Calculated properties

With DFT-PBEsol, we obtain for monoclinic Mg$_{2}$Sc$_{2}$MnS$_{6}$ (C2/m, #12) a formation energy of -1.52 eV per atom.

With MS-B86bl, we obtain for a two-dimensional structure of orthorhombic Cr$_{2}$Se$_{2}$ClI (Pmm2, #25) (1 layer) (remark: doubtful) an electron affinity of 5.59 eV.

Calculations on Hg substituting for Ag in AgAlS2 (P3m1) (1 in 9) with AM05 (remark: doubtful: it includes the strain energy of another functional's geometry) yield a substitution energy of 0.81 eV.

With HSE06+D3(BJ), we obtain for a neutral sulfur-on-tin antisite (next to 3 S and 3 Se) in trigonal Sn$_{2}$Ge$_{2}$S$_{3}$Se$_{5}$ (P3m1, #156) (36-atom cell) a computed gap between filled and empty levels of 0.173 eV and a computed widest gap near the Fermi level of 0.216 eV.